{"formula": "rhombohedral Al2NP", "sg": "R3m, No. 160", "xc": "rev-vdW-DF2", "bulk modulus K [GPa]": 110}
{"formula": "tetragonal Al4Ga3ZnLa2", "sg": "P-4m2, No. 115", "xc": "PBEsol", "bulk modulus K [GPa]": 78}
{"formula": "Cu5InP", "sg": "P4/mmm", "xc": "PBEsol", "bulk modulus K [GPa]": 135}
{"formula": "trigonal Zn2PtHf3", "sg": "P-3m1, No. 164", "xc": "PET-OMat-S (machine-learned potential)", "bulk modulus K [GPa]": 131}